A defect pair of a native oxygen interstitial and a niobium-for-zirconium substitution in monoclinic ZrO2 (charge 0, spin 1/2, about C1 symmetry, nucleus: Zr with 8 O at 2.07 to 2.36 Å, 2.12 Å from the atom with the most spin) was studied in r2SCAN on HSE06 geometries (remark: this charge is never the stable one; the isotropic part lacks core polarization; in a test radical the isotropic part was over 25% off the all-electron value), where its anisotropic component (A∥ − A_iso)/2 of the ⁹¹Zr hyperfine tensor equals 0.38 MHz. A tungsten-for-hafnium substitution in ZrHfO4 (space group Pc, monoclinic) (polar orthorhombic phase, Hf and Zr in alternate (001) planes, charge -2, spin 1, about C1 symmetry, nucleus: Zr with 7 O at 2.04 to 2.27 Å, 3.42 Å from the atom with the most spin) was studied in PBEsol on HSE06 geometries (remark: hardly checked against measurements for such a metal; this charge is never the stable one; the isotropic part lacks core polarization), where its anisotropic component (A∥ − A_iso)/2 of the ⁹¹Zr hyperfine tensor equals 0.53 MHz.